Computed values

Compound; System; Theory; Remark; Enthalpy of mixing from the two-dimensional end members NiO and CdO of the same structure type [meV/atom]
CdNiO2; atomically thin sheet; DFT-PBEsol; doubtful: it includes the strain energy of another functional's geometry; 251.7